DFT results

At the GGA-PBEsol level, tungsten mononitride in P6_3mc, no. 186 shows a calculated energy gap of 0.00 eV.
According to HSE, SnPtO4 in P2/m, no. 10 has a calculated energy gap of 1.78 eV.